Computed values

[PBEsol] Ge2O3, Se_O center in a sheet, on 1 of 18 sublattice sites (remark: doubtful): conduction band minimum below the vacuum level = 2.7 eV
[r2SCAN] Ta7W5 (space group Cmmm), neutral W_Ta center (next to 8 Ta), in the tungsten-rich limit, using a cell of 24 atoms: defect formation enthalpy ΔHf = -0.3 eV
[r2SCAN] Fe2PtNiN (space group P4/mmm): electronic density of states near the Fermi level (within about 0.4 eV) = 0.584 states/eV per atom, spin polarisation near the Fermi level = -65.81 %, highest spin magnetic moment among all atomic sites = 2.891 μ_B
[HSE06] LaIrAl3 (space group I4mm), Zr_La center, on 1 of 5 sublattice sites: electronic density of states near the Fermi level (within about 0.4 eV) = 0.448 states/eV per atom
[PBEsol] AgSb3(10-10) surface (space group R-3m), 12.1 Å thin film: E_surf = 0.5 J/m2
[MS1] Y2Sc2O (space group P4/mmm), In_Sc center (12-fold site), on 1 of 12 sublattice sites: electronic density of states near the Fermi level (within about 0.4 eV) = 0.956 states/eV per atom
[SevenNet-l3i5 (machine-learned potential)] Mg2Cu3Ga (space group P63/mmc): ΔHf = -0.2 eV atom⁻¹
[HSE06] LaCoNiAs2(100) surface (space group I-4m2), 8.1 Å thin film (remark: doubtful: it includes the strain energy of another functional's geometry): E_surf = 1.2 J/m2
[r2SCAN] SrCaNi3 (space group P3m1): lattice constant a = 4.032 Å, c-axis length = 8.369 Å, calculated density = 4.280 g/cm^3, average nearest-neighbour interatomic distance = 2.495 Å, minimum nearest-neighbour distance = 2.353 Å
[vdW-DF2] Cr3Pd7(110) surface (space group C2/m), 14.9 Å thin film (remark: not the ground state; doubtful: it includes the strain energy of another functional's geometry): E_surf = 1.2 J/m2
[r2SCAN] Mg2ZnN2(100) surface (space group C2/m), 13.9 Å thin film: conduction band minimum below the vacuum level = 3.4 eV
[AM05] anti-CdI2-type Ti2O (space group P-3m1), S substituting for O, 1 in 9: electronic density of states near the Fermi level (within about 0.4 eV) = 0.476 states/eV per atom
[PET-OMat-S (machine-learned potential)] Ta2NbW3 (space group C2/m), Hf_Ta center (site 2 of 3), on 1 of 12 sublattice sites: substitutional energy = 0.6 eV
[r2SCAN] hexagonal close-packed aluminium, Cu_Al center, on 1 of 36 sublattice sites (remark: doubtful): electronic density of states near the Fermi level (within about 0.4 eV) = 0.352 states/eV per atom
[r2SCAN+D3(BJ)] VSn3SSe7 (space group Pm), 2D slab, layer number N = 1: conduction band minimum below the vacuum level = 5.8 eV
[HSE12s] Na3HgF6 (space group R3), In_Hg center, on 1 of 4 sublattice sites (remark: doubtful: the average over energy may be far from the value at the Fermi level itself, and can even change the other way): electronic density of states near the Fermi level (within about 0.4 eV) = 0.412 states/eV per atom
[r2SCAN] IrRh4 (space group R-3m), (10-11) surface, 6.9 Å film: E_surf = 2.7 J/m2
[DSH] germanium(IV) selenide (space group I-42d), Mo_Ge center, on 1 of 10 sublattice sites: computed maximum bandgap in the neighbourhood of the Fermi energy = 1.864 eV, computed ε(lowest unoccupied) − ε(highest occupied) = 1.864 eV; vs expt.: undoped GeSe2 (amorphous, glass): optical gap 2.24 eV (approximate)
[GFN1-xTB (tight binding)] Ti3NbS8 (space group P-3m1) (remark: doubtful: it relaxed to a cell whose proportions differ from the given one's by over 8%): elastic tensor component C33 = 83.67 GPa, elastic tensor component C44 = 1.52 GPa, largest normal-mode wavenumber at the simulation cell's Brillouin-zone center = 345.2 cm^-1, mixing energy relative to TiS2 and NbS2 in the P-3m1 structure = 6.548 meV atom⁻¹, Poisson's ratio (Voigt–Reuss–Hill average) = 0.364
[HSE06] KZn2BO3Br2 (space group R32), S substituting for O, 1 in 12: lattice constant a = 5.021 Å, c-axis length = 28.49 Å, average distance from the dopant atom to the nearest neighboring atom = 1.857 Å, relative variation of the volume per atom = 1.014 %
[r2SCAN+D3(BJ)-ATM] Rb2PdO2 (space group Immm): cell volume per atom = 18 Å³ per atom
[rMS-RPBEl] Cs2PbSbH(010) surface (space group P21/m), 9.3 Å thin film: conduction band minimum below the vacuum level = 2.2 eV
[optPBE-vdW] Mg2Y3Au2AgIn (space group Amm2) (remark: doubtful: it includes the strain energy of another functional's geometry): ΔHf = -0.6 eV atom⁻¹
[r2SCAN] In3Te4 (space group P-43m), Cd substituting for In, 1 in 12: electronic density of states near the Fermi level (within about 0.4 eV) = 0.419 states/eV per atom